Calculated properties

the TiN/o-Hf$_{0.5}$Zr$_{0.5}$O$_{2}$/TiN stack in short circuit ((001)-oriented Pca2_1 film, Ti-terminated (111) electrodes) (8 cation planes thick, ordered alloy, rock-salt TiN strained to fit the film, abrupt single-domain model, polarization counted from cubic fluorite, with 1 O removed for each outermost cation at its top interface) was studied in spin-polarized r2SCAN+rVV10 on geometries relaxed without spin (remark: not checked against measurements; an energy is sensitive to spin), where its energy difference between the two polarisation directions (upward minus downward) equals 0.00 J m⁻².